Task: estimate the DFT-r2SCAN result for Ca$_2$Cu$_2$Sn in C2/c.
Answer: B$_0$ 56 GPa

Task: estimate the r²SCAN+rVV10 result for Ag$_2$AsLiSe$_4$ in I$\bar{4}$.
Answer: closest As–Se contact distance 2.35 Å, closest Li–Se contact distance 2.49 Å and closest Ag–Se contact distance 2.60 Å